Computed values

[PBE] TaNb₃N₄ (P6̄m2), +1.5% uniaxial strain along [0001]: near-Fermi-level density of states (DOS, window half-width ≈ 0.2 eV) = 0.083 states/eV per atom